Computed values

HSE06+BSE run on cubic SiCl4 (silicon(IV) chloride) (No. 217) finished: median energy of the optical transitions = 9.774 eV